formula  symmetry  system  functional  remark  electron affinity (EA) [eV]
monoclinic NaFeGe$_2$O$_6$  C2/c  (110)-oriented surface, 13.1-Å-thick slab  HISS  not the ground state  4.0
orthorhombic uranium trioxide  P2$_1$2$_1$2$_1$  (100)-oriented surface, 5.2-Å-thick slab  DFT-r2SCAN  -  5.7
orthorhombic aluminum vanadate  Cmcm  (110)-oriented surface, 9.1-Å-thick slab  DFT-HSE06  -  6.0
monoclinic copper tungstate  P2$_1$/c  (001)-oriented surface, 10.5-Å-thick slab  N12  not the ground state  6.5
SnSi6C  Cm  (010) surface, 7.3 Å film  TM  -  4.5
orthorhombic LaSeCl  Pnma  (100)-oriented surface, 11.3-Å-thick slab  DFT (LDA)  -  4.8
orthorhombic Si$_2$CSn  Fmm2  (100)-oriented surface, 5.5-Å-thick slab  vdW-DF2  -  4.6
orthorhombic Ag$_3$PSe$_4$  Pmn2$_1$  (100)-oriented surface, 11.8-Å-thick slab  DFT-PBEsol  -  4.3